PET-MAD, by classical dynamics predicts that Na2ZnGeO4 (space group Pc) (element: Na, temperature: 600, vacancies: 2) has a log10 of Na's ionic conductivity (or its upper limit) at 600 K with 2% of its sites empty, in dynamics under a universal potential of -1.73 S/cm and an activation energy of Na's diffusion with 2% of its sites empty, in dynamics under a universal potential of 0.24 eV.